Computed values

Within r²SCAN+rVV10, HgSe2·2NH3 [P-1] is found to have a V_zz at the Hg nucleus of -53.9 ×10²¹ V/m², a η_Q(Hg) of 0.15, a magnitude of C_Q(Hg) of 504 MHz and a frequency of the uppermost Hg NQR line of 253 MHz.
W3Al on an amorphous SiO2 substrate was studied in r²SCAN (remark: a learned potential made the glass), where its ideal work of separation with unrelaxed surfaces equals 1.248 J/m2.
GeV4S8 [I-4m2] was studied in r²SCAN, where its ab-plane hole mass equals 4.6 mₑ and its hole effective mass along the c axis equals 3.4 mₑ.
An Er_V center in V2O5 [Cc] (Wyckoff position 4a (0, 0.13, 0)) was studied in r²SCAN with HSE06 band edges (remark: 4f levels left out), where its ε(4+/3+) − E_v equals 0.81 eV and its E_c − ε(4+/3+) equals 2.16 eV.
Within r²SCAN, Ba6Pd2PtAg [R3] is found to have a V_zz at the Pt nucleus of -3.35 ×10²¹ V/m² and a η_Q(Pt) of 0.00.
Within r²SCAN, Hf5Zr2N2 [C2/m] is found to have a spectral width of the indefinite-permittivity range of 0.00 eV.
Within r²SCAN+rVV10, the 197Au Mössbauer spectrum of LaAu3(CN)6·3H2O [P63/mcm] is found to have a Mössbauer quadrupole splitting of gold of -8.71 mm/s, a V_zz at the Au nucleus of -81.8 ×10²¹ V/m² and a η_Q(Au) of 0.14.
goethite (FeO(OH)) was studied in r²SCAN+SOC, where its orbital moment μ_L of Fe for b-axis magnetisation equals 0.015 Bohr magnetons and its μ_orb of Fe (spins ∥ c) equals 0.016 Bohr magnetons.
The 193Ir Mössbauer spectrum of Y3IrPd2Al3 [P-62m] was studied in r²SCAN, where its Mössbauer quadrupole splitting of iridium equals -3.30 mm/s, its V_zz at the Ir nucleus equals -21.4 ×10²¹ V/m² and its η_Q(Ir) equals 0.00.
ScOsH5 [Cmcm] was studied in r²SCAN, where its V_zz at the Os nucleus equals 30.4 ×10²¹ V/m², its η_Q(Os) equals 0.05, its magnitude of C_Q(Os) equals 632 MHz and its frequency of the uppermost Os NQR line equals 316 MHz.
Within r²SCAN, Ra2EuBiO6 [R-3] is found to have a volume of 17 Å³/atom.
An O_i center in cubic spinel ZnIn2O4 (Δμ at the growth limit of lowest defect ΔH_f) was studied in r²SCAN with HSE06 band edges, where its energy of formation for net charge +2 with the electron chemical potential at the VBM equals 1.19 eV.
Within r²SCAN+SOC, Ca2Ta2VO8 [C2/c] is found to have a MAE/V of 0.085 MJ/m³ and a magnetic anisotropy ΔE of 0.085 meV per magnetic atom.
Within r²SCAN+SOC, Ba2CrZrO6 [I4/mmm] is found to have a μ_orb of Cr (spins ∥ c) of -0.004 Bohr magnetons.
amorphous Sc0.8Hf0.2O1.6 on GaN was studied in r²SCAN (remark: a learned potential made the glass), where its density of the insulating layer equals 5.006 g/cc and its electronic contribution to the insulator's dielectric constant equals 4.241.
The 193Ir Mössbauer spectrum of K2RaIrO4 [I-4m2] was studied in r²SCAN, where its Mössbauer quadrupole splitting of iridium equals 8.60 mm/s, its V_zz at the Ir nucleus equals 55.8 ×10²¹ V/m² and its η_Q(Ir) equals 0.00.